Calculated properties

## InMnGaF6 in P312, #149, ε_biax = +3% in the (0001) plane
PBEsol+U results
magnetic moment: 0.56 μB per atom

## NbMo5 in Cmmm, #65
HSE06 results
remark: doubtful: it includes the strain energy of another functional's geometry
ΔEf: -0.06 eV per atom